{"formula": "cleavage of the In–O bond by H2SO4 in water for the In(OH)2(H2O)-OIn(OH)2(H2O) cluster model of In2O3", "case": "via initial addition of the incoming ligand to the metal, 1 M etchant as a preformed complex, 3 added explicit waters", "xc": "ωB97M-V/C-PCM//B3LYP-D4", "remark": "this method missed its lab check; the metal has fewer neighbors than in many solids, so may react far more easily than its film; the metal may hold too few waters; ωB97M-V's barriers on metals are below measured ones; forms with a further bridge, which can be much lower, were left out", "Gibbs free energy barrier at 25 °C (largest rise from the reactants or any preceding minimum) [kJ/mol]": 50.9, "log10 of the reaction rate per bond in 1/s from the Eyring equation at 25 °C with the preassociated etchant complex at 1 M": 3.9}
{"formula": "β-Si3N4(0001) surface terminated with 6.0 NH2 and 6.0 NH per nm²", "case": "band of the N-H stretch of hydrogen-bonded NH2 bonded to Si (one mode per cell) at the reacting site after the step N-HfCl2(NH2)* + NH3 → N-HfCl(NH2)2* + HCl (earlier: HfCl4 binds at N-H and loses Cl as HCl, then NH3 replaces the grafted group's Cl with NH2, releasing HCl), cell covering 1.5 square nanometres", "xc": "DFT-PBEsol", "remark": "such values missed their lab check in r2SCAN+rVV10; the product may have lower forms", "band position (harmonic approximation) [1/cm]": 3034}
{"formula": "single Sn adatom at a type-A step edge (square microfacet) of Os(0001)", "xc": "transition-state theory on RPBE with r²SCAN+rVV10's prefactor", "remark": "the same calculation in r2SCAN+rVV10 missed its lab check on barriers; only a scale, as the barrier is under 3 kT", "intralayer hop rate per path on the terrace, 100 °C [s⁻¹]": 7.4e+10, "intralayer hop rate per path on the terrace, 250 °C [s⁻¹]": 1.7e+11, "intralayer hop rate per path on the terrace, 400 °C [s⁻¹]": 2.7e+11}
{"formula": "oxidation of the Si–Si bond in the silicon cluster model SiF3-SiH(SiH3)2 by HO2⁻ in aqueous solution", "case": "3 additional explicit water molecules, 1 M etchant, stepwise oxidation, alternative to the lowest pathway found", "xc": "PBE0-D3(BJ)/SMD//B3LYP-D4", "remark": "this method missed its lab check; rough, as a constrained structure stands in for a saddle", "Gibbs free energy barrier at 25 °C (largest rise from the reactants or any preceding minimum) [kJ/mol]": 37.2}
{"formula": "amorphous In-Ga-Zn oxide (In:Ga:Zn = 4:1:1)", "case": "O atom (bonded to 2 In, 1 Ga and 1 Zn; to 2 In and 1 Zn without the defect; 2.53 Å from the defect) at interstitial H (charge -1; as H on metal; nearest metals Zn at 1.6 Å, In at 1.9 Å, Ga at 2.8 Å, In at 2.9 Å and Ga at 3.0 Å)", "xc": "DFT (r2SCAN)", "remark": "such values missed their lab check; a learned potential made the glass; usually not the lowest form at this charge; includes a lasting rearrangement of the glass", "C_Q (e²qQ/h) of ¹⁷O [MHz]": -1.86, "quadrupolar asymmetry": 0.34}
{"formula": "polar orthorhombic (Pca21) Hf0.5Zr0.5O2 with Se on 6.25% of the anion sites", "case": "stress-free, one quasi-random Hf16Zr16O60Se4 cell, uniform polarization reversal through the tetragonal structure", "xc": "DFT (LDA)", "remark": "not checked against measurements; the tetragonal structure is no minimum here, so the path may pass by others", "end-point energy difference of the switching path (final minus initial) at fixed dopant arrangement [meV per formula unit]": 7.3, "P_s along c (ΔP/2) [μC/cm²]": 66.6}
{"formula": "surface reaction Al(C2H5)(ads) + H(ads) → Al(ads) + C2H6(ads) on Al/Ru-terminated RuAl(110)", "xc": "harmonic transition-state theory on optB88-vdW//rev-vdW-DF2", "remark": "the same calculation in rev-vdW-DF2 missed its lab check on barriers", "log10 k_fwd (s⁻¹ per site, unit coverages) at 200 °C": -4.7, "log10 k_fwd (s⁻¹ per site, unit coverages) at 300 °C": -1.6, "log10 k_fwd (s⁻¹ per site, unit coverages) at 400 °C": 0.6, "300 °C reverse rate constant per site at unit coverages, log10(k/s⁻¹)": 1.6}
{"formula": "a-InGaZnO4 terminated by OH at an areal density of 6.9 nm⁻²", "case": "band of the O-H stretch of OH bonded to Hf and In (one mode per cell) at the reacting site after the step O-HfCl3* + H2O → O-HfCl2(OH)* + HCl (earlier: HfCl4 binds at O-H and loses Cl as HCl), cell covering 1.2 square nanometres", "xc": "DFT-PBEsol", "remark": "such values missed their lab check in r2SCAN+rVV10; one small patch, and a learned potential made the glass; other bonds also changed, which the equation doesn't show; the product may have lower forms", "band position (harmonic approximation) [1/cm]": 3624}
{"formula": "initially clean Si(111)-(2×2) adatom–rest-atom surface after adsorption of 11.7 Cl atoms per nm²", "case": "reaction Cl(g) → Cl(surface), simulation cell with a 1.53 nm² cross-section parallel to the surface", "xc": "r²SCAN+rVV10", "remark": "this method missed its lab check on metals; a rebuilt layer, which a real surface needn't reach", "mean reaction energy between zero coverage and this coverage [eV]": -3.69}
{"formula": "C on Ga's site with added H near the interface of Al2O3 on cation-terminated In0.5Ga0.5As(001)", "case": "2.9 Å into In0.5Ga0.5As from interface 1 (cation-terminated top (001) face of In0.5Ga0.5As, in contact with Al2O3)", "xc": "TASK", "remark": "one site in one model; a metastable level in HSE06; the defect moves or rebonds away from this site; the same calculation in HSE06 missed its lab check", "thermodynamic charge transition level ε(+2/+1) referenced to the In0.5Ga0.5As valence band maximum [eV]": 0.49}
{"formula": "polar orthorhombic (Pca21) Hf0.5Zr0.5O2 with Mg on 3.12% of the cation sites, compensating vacancies on 1.56% of the O sites and uncompensated vacancies on 1.56% of the O sites", "case": "stress-free, one quasi-random Zr16Hf15MgO62 cell, uniform polarization reversal with oxygen crossing the cation planes, through Pbcm", "xc": "r²SCAN+rVV10", "remark": "this method missed its lab check; real films switch at far lower fields", "ideal coercive field from the steepest point of the switching energy profile, forward [MV/cm]": 15.5, "intrinsic E_c from the steepest slope of the path (backward) [MV/cm]": 14.9}
{"formula": "α-quartz silica", "case": "Ga dopant on a Si site neighboring an interstitial Cu atom, charge -1, spin 1/2, about C1 symmetry, nucleus: Si with 4 O at 1.64 to 1.72 Å and 1 Cu at 2.34 Å, 2.34 Å from the atom with the most spin", "xc": "hybrid DFT (HSE06)", "remark": "this charge is never the stable one", "net unpaired spin inside the atomic Voronoi polyhedron [electrons]": 0.205, "N_s↑ − N_s↓ in the atom's PAW sphere [electrons]": 0.032, "net p-electron spin within the atom's projector augmented-wave sphere [electrons]": 0.052, "d contribution to the site's PAW-sphere spin magnetisation [electrons]": 0.024}
{"formula": "InAl3P4", "sg": "P-43m", "case": "interstitial C, an ordered alloy", "xc": "r²SCAN with HSE06 band edges", "remark": "a lower state may be missing; a charge may not be stable", "ZPL energy for hole capture by the 0 charge state [eV]": 1.43, "Franck-Condon shift d_FC for capture of a hole by a center of charge 0 [eV]": 0.17, "mean phonon energy of the q → q + 1 hole-capture transition with q = 0 [meV]": 47, "lower bound on the Huang–Rhys factor S for hole capture in charge state 0": 3.6, "classical hole capture barrier (q = 0) [eV]": 2.38, "emission bandwidth at 300 K for hole capture by a center of charge 0 [eV]": 0.25}
{"formula": "Pd-doped Σ3 (112)[1-10] symmetric tilt grain boundary of fcc Rh", "case": "solute concentration at the boundary of 1 atom/0.71 nm²", "xc": "DFT (r2SCAN)", "remark": "only its sign was checked against measurements", "Rice-Wang change in cleavage work per impurity atom (negative when embrittling), impurity at its minimum-energy site on either cleaved surface [eV]": -0.50, "segregation-induced change in ideal work of fracture per unit area, solute at its most stable site on either fracture surface [J/m2]": -0.11}
{"formula": "perovskite CaTiO3 with 1 Bi and 1 K for Ca per 8 formula units", "case": "lowest-energy arrangement found, fully relaxed cell, space group Pmm2, pseudocubic a ≤ b ≤ c, monodomain at 0 K, strain held fixed", "xc": "r²SCAN+rVV10 with PBEsol's Born charges and ε∞", "remark": "this method missed its lab check; the perovskite cell's tilts and polarity may come from its cation order; functionals give different space groups; the cell is polar, so this may be a frozen ferroelectric's response; r2SCAN+rVV10 overestimates undoped CaTiO3's permittivity", "relative permittivity ε_r in the b direction from the D–E chord between ±1 MV/cm": 209, "b-axis polarisation at 1 MV/cm relative to zero field [μC/cm²]": 18.43, "stored energy density at 1 MV/cm along the b axis [J/cm³]": 6.89}
{"formula": "gas-phase oxidative addition Ru(chd)(CO)2 + HF → RuH(chd)F(CO)2", "case": "chd: 1,3-cyclohexadiene", "xc": "PW6B95-D3(BJ)//ωB97X-D3(BJ)", "remark": "the same calculation in ωB97M-V missed its lab check on transition metals' reaction enthalpies", "H(products) − H(reactants) at 298 K [kJ/mol]": -20.8}
{"formula": "a-La2Si2O7", "case": "one triplet O2 molecule, static, min.-energy site, 1 cell, d(center–nearest atom) = 2.32 Å in pristine glass, min. contact d(O···O) = 2.76 Å", "xc": "r²SCAN+rVV10", "remark": "a learned potential made the glass; bonds of the glass change; the search can miss sites where the gas takes an electron or reacts", "ω_harm of the guest (highest mode, fixed host) [1/cm]": 1560, "2nd highest harmonic vibrational wavenumber of the guest in the rigid glass [1/cm]": 180, "3rd highest guest harmonic frequency in the frozen-host approximation [1/cm]": 170, "harmonic vibrational frequency of the guest's 4th highest mode with the glass atoms frozen [1/cm]": 140, "harmonic vibrational frequency of the guest's 5th highest mode with the glass atoms frozen [1/cm]": 110, "harmonic vibrational frequency of the guest's 6th highest mode with the glass atoms frozen [1/cm]": 70}
{"formula": "single Zn adatom at a type-A step edge (square microfacet) of Hf(0001)", "xc": "transition-state theory on RPBE with PBEsol's prefactor", "remark": "the same calculation in r2SCAN+rVV10 missed its lab check on barriers; the slab's magnetism may be an artefact", "Γ_hop per path for step descent at 25 °C [s⁻¹]": 83000, "Γ_hop per path for step descent at 100 °C [s⁻¹]": 2.6e+06, "Γ_hop per path for step descent at 250 °C [s⁻¹]": 1.3e+08, "Γ_hop per path for step descent at 400 °C [s⁻¹]": 1.2e+09}
{"formula": "interstitial O in amorphous In-Ga-Zn oxide (In:Ga:Zn = 2:1:2)", "case": "at a site where it rests at charge 0 as a peroxide ion, with O bonded to Zn at 1.95 Å, In at 2.14 Å, and O bonded to In at 2.17 Å, In at 2.34 Å, Fermi level at the conduction band minimum, against ½O2", "xc": "HSE06 (relaxed in HSE06)", "remark": "a learned potential made the glass; not checked against measurements, and a related check on crystals missed; one site in one model", "formation energy in charge state -1 [eV]": 0.62, "formation energy in charge state -2 [eV]": -0.43}
{"formula": "Ru(0001), with a quarter layer of O in hcp hollows (2×2)", "case": "band of the antisymmetric deformation of CH3 bonded to N (mixed with the umbrella of CH3 bonded to N; the 3rd highest in wavenumber of 3 such; one mode per cell) at the reacting site after the step SiMe3(NMe2) → SiMe3* + NMe2*, cell covering 1.0 square nanometres", "xc": "DFT-PBEsol", "remark": "such values missed their lab check in r2SCAN+rVV10; the product may have lower forms", "band position (harmonic approximation) [1/cm]": 1245}
{"formula": "amorphous In-Zn-O with In:Zn = 2:1", "case": "O atom (bonded to 2 In and 1 Zn; to 3 In and 1 Zn without the defect; 2.99 Å from the defect) at interstitial H (charge +1; as a hydroxyl; nearest metals Zn at 2.4 Å, In at 2.6 Å, Zn at 2.8 Å, In at 2.9 Å and In at 2.9 Å)", "xc": "LAK on r²SCAN geometries", "remark": "such values missed their lab check; a learned potential made the glass", "C_Q (e²qQ/h) of ¹⁷O [MHz]": 3.13}
{"formula": "InP", "sg": "F-43m", "case": "recoiling In atom, bonded to 4 P, 144-atom cell at 0 K, kicked about 3° off [111], 3° from pointing at a bonded neighbour, on a line that passes 0.1 Å from the P atom 2.5 Å ahead", "xc": "r²SCAN molecular dynamics", "remark": "not checked against measurements; from the kinematics of one head-on collision with a free atom", "kinematic threshold energy E_th of incident Xe ions for any lasting lattice damage [eV]": 11.5, "minimum incident electron energy to transfer the threshold displacement energy (any surviving defect) [keV]": 422}
{"formula": "bare Ir(111)", "case": "band of the C-C stretch of CH3 bonded to C (2 modes per cell) at the reacting site after the step ZnEt2 → ZnEt* + Et*, 1.0 nm² cell", "xc": "r²SCAN+rVV10", "remark": "such values missed their lab check in r2SCAN+rVV10; noisy force constants; the product may have lower forms", "harmonic vibrational frequency of the band's lowest mode [1/cm]": 1003, "highest harmonic frequency in the band [1/cm]": 1023}
{"formula": "(N2)_i in amorphous In–Ga–Zn–O (In:Ga:Zn = 3:1:2)", "case": "mean over near-void sites", "xc": "HSE06 + transition-state theory with r²SCAN prefactors", "remark": "a learned potential made the glass; not checked against measurements; a lower hop is often missed; one hop doesn't show how mobile it is", "decimal logarithm of the lowest-barrier N2 hopping rate per second at 100 °C, charge 0": -10.5, "decimal logarithm of the lowest-barrier N2 hopping rate per second at 250 °C, charge 0": -4.0, "decimal logarithm of the lowest-barrier N2 hopping rate per second at 400 °C, charge 0": -0.4}
{"formula": "rutile GeO2 (P42/mnm) doped with H on 2.08% of the O sites (1.5×10²¹ cm⁻³)", "case": "neutral dopants arranged periodically, fixed undoped r2SCAN cell, without spin-orbit interaction", "xc": "LAK on r²SCAN geometries", "remark": "not checked against measurements; the mass is rough, as the band is strongly mixed", "v_doped/v_undoped (band velocity at the Fermi surface, supercell folding corrected)": 0.59}
{"formula": "reactant adduct in the vapor-phase ligand-exchange step CuI + SiH2Cl2 → CuH + SiHCl2I", "case": "in the singlet electronic state", "xc": "ωB97M-V//ωB97X-D3(BJ)", "remark": "not checked against measurements", "ΔH(298 K) relative to separated reactants [kJ/mol]": -71.8}
{"formula": "TaN–monoclinic HfO2–TaN junction with all three layers (001)-oriented", "case": "added O atom (bonded to 4 Ta at 2.02 to 2.12 Å; 3.4 Å into the electrode from the electrode's outer plane) at interstitial O (3.4 Å into the electrode from the electrode's outer plane) in a stack", "xc": "r²SCAN ΔSCF", "remark": "atoms' shifts narrowly missed their lab check; one small model of the interface; the stack has a lower, rebuilt form; includes a wider rearrangement of the stack", "O 1s XPS peak position in binding energy (E_F = 0, calibrated to one measured peak) [eV]": 531.31}
{"formula": "Al(CH3)2Cl* + ZrBr4* → Al(CH3)2BrCl* + ZrBr3* on the Al-terminated (110) surface of D0₂₃ ZrAl3", "xc": "RPBE//rev-vdW-DF2", "remark": "this method puts whole depositions too far uphill", "reaction energy with each species adsorbed separately [eV]": 0.43}
{"formula": "perovskite CaTiO3:Pb (1 Pb_Ca per 8 f.u.)", "case": "stress-relaxed, Pm phase", "xc": "DFT-PBEsol", "remark": "not checked against measurements", "lowest optical phonon frequency ω(Γ) for the 40-atom cell with no LO-TO correction [1/cm]": 65, "highest zone-centre optical phonon frequency in the 40-atom cell without LO-TO splitting [1/cm]": 798}
{"formula": "Cu(110) with no preadsorbed species", "case": "band of the Mo-O stretch of O bonded to two Cu and Mo (one mode per cell) at the reacting site after the step MoO2Cl2 → MoO2Cl* + Cl*, cell covering 1.1 square nanometres", "xc": "rev-vdW-DF2", "remark": "the product may have lower forms", "⟨d⟩ of the stretching bonds [Å]": 1.815}
{"formula": "free-standing (011) slab of polar orthorhombic (Pca21) Hf0.5Zr0.5O2 with 8 cation layers", "case": "c polar axis, Hf and Zr ordered in alternate planes, 1 O²⁻ adions on the positive face and 1 O²⁻ vacancies on the negative face per 37 Å² cell", "xc": "PBEsol on r²SCAN+rVV10 geometries", "remark": "not checked against measurements; includes the effect of the field from its faces' net charge; the bare film is only metastable; it may have no barrier to the lower form; only metastable", "ΔE per added surface charge pair vs. the bare slab (ΔE < 0 is favorable) [eV]": 0.085}
{"formula": "pre-reaction complex of the gas-phase protolysis In(NH2)F2 + NH3 → In(NH2)2F + HF", "case": "in the singlet electronic state", "xc": "ωB97X-D3(BJ)", "d(In–F) for the bond broken by the reaction [Å]": 1.97, "MBO(In–F) for the bond broken during the reaction": 0.79, "d(H–N) for the bond broken by the reaction [Å]": 1.02, "MBO(H–N) for the bond broken during the reaction": 0.96, "In-N internuclear distance for the bond formed in going from reactants to products [Å]": 2.28, "bond order (Mayer) of the In–N bond formed on going from reactants to products": 0.41}